First-principles data

amorphous tin-germanium-silicon-tellurium (13 at.% Sn, 20 at.% Ge, 25 at.% Si and 42 at.% Te) by r2SCAN with HSE06's shift (remark: a learned potential made the glass) => refractive index (1550 nm) 4.312